HSE06 on r2SCAN geometries gives a Zn atom (bonded to 4 O; 2.44 Å from the defect) at interstitial H (charge +1; as a hydroxyl; nearest metals Zn at 2.4 Å, Zn at 2.4 Å, In at 2.6 Å, Ga at 2.7 Å and In at 2.9 Å) in amorphous In-Ga-Zn-O (In:Ga:Zn = 5:1:6) (remark: such values missed their lab check; a learned potential made the glass) a C_Q(⁶⁷Zn) of 19.6 MHz. ωB97M-V//ωB97X-D3(BJ) predicts that the gas-phase dissociation TePhCl⁺ → TePh + Cl⁺ (remark: not checked against measurements) has a reaction energy for dissociation at 0 K of 7.60 eV.